Computed values

At the r2SCAN meta-GGA level, the potassium silver sulfide KAg3S2 [P-3m1] shows a low-frequency dielectric constant of 8.9.
At the HSE06 hybrid DFT level, BiBO3 [R3] shows a low-frequency dielectric constant of 11.2.
At the r²SCAN+rVV10 level, the barium lanthanum sulfide BaLa2S4 [I-42d] shows a low-frequency dielectric constant of 19.9.
Experimentally, BiNbO4 (Pnna) has a static permittivity of 41 (ceramic, sintered at 920 C with ZnO-B2O3 aid, microwave frequency). According to HSE06 hybrid DFT, BiNbO4 [Pnna] has a low-frequency dielectric constant of 49.2.